Calculated properties

| formula | case | theory | remark | result |
|---|---|---|---|---|
| 5-layer stack of WS2 in AbA BcB CaC AcA BaB stacking | site order: bottom to top, uppercase = anion | DFT (LDA) | not checked against measurements | valence band maximum relative to the vacuum above -5.229 eV; conduction band minimum relative to the vacuum above -4.288 eV |
| a bilayer of α-In2Se3 (fourfold side up) on α-In2Se3 (fourfold side down) in AbBcA BaCcB stacking | at -4% biaxial strain, sites lettered from the bottom, anions in capitals | HSE06 on r2SCAN+rVV10 geometries | not checked against measurements; a layer's own planes slip at some shifts, so it may keep its form only by symmetry | valence band maximum relative to the vacuum above (at 0.17 of the way from Γ to M) -5.135 eV; share of the valence band maximum on layer 1 from the bottom 54 %; share of the valence band maximum on layer 2 from the bottom 46 %; conduction band minimum relative to the vacuum above (at Γ) -3.753 eV; share of the conduction band minimum on layer 1 from the bottom 49 %; share of the conduction band minimum on layer 2 from the bottom 51 % |
| 5-layer stack of BN in Ab Bc Ab Ba Ab stacking | site order: bottom to top, uppercase = anion | HSE06 on r2SCAN+rVV10 geometries | not checked against measurements | valence band maximum relative to the vacuum above (at 0.93 of the way from Γ to K) -6.622 eV; share of the valence band maximum on layer 1 from the bottom 1 %; share of the valence band maximum on layer 2 from the bottom 2 %; share of the valence band maximum on layer 3 from the bottom 22 %; share of the valence band maximum on layer 4 from the bottom 43 %; share of the valence band maximum on layer 5 from the bottom 32 % |